formula  symmetry  system  theory  remark  result
MgMn2Au3  P4/mmm  -  SevenNet-l3i5 (machine-learned potential)  not the ground state; doubtful: it relaxed to a cell whose proportions differ from the given one's by over 8%; without LO-TO splitting  highest-frequency Γ mode without LO–TO splitting 225 1/cm
Al4MgSr  Cmmm, orthorhombic  -  PBEsol+D3(BJ)  -  theoretical energy gap 0.00 eV
CMo2NTa2  Imm2, orthorhombic  -  PBEsol  -  frequency of the lowest Γ-point optical mode (negative values denote imaginary frequencies) 151.0 1/cm; total EPC strength λ 0.498; electronic mean free path ℓ at 300 K 4.603 nm
BiLa3O3  C2/m, monoclinic  -  PBEsol  -  harmonic average of the effective mass of holes over crystal directions 0.259 m0
CoNiSn2  P-3m1, trigonal  -  PBEsol  -  bulk modulus 134 GPa
AlB2-type B2Nb  P6/mmm, hexagonal  +1.2% shear deformation between [11-20] and [0001]  PBEsol  -  frequency of the lowest Γ-point optical mode (negative values denote imaginary frequencies) 431.5 1/cm
S3Y2  C2/m, monoclinic  fixed Sc2S3 cell  PBEsol  -  frequency of the lowest Γ-point optical mode (negative values denote imaginary frequencies) 98.83 1/cm
CuGeTa  I4/mmm, tetragonal  -  HSE06  -  theoretical energy gap 0.00 eV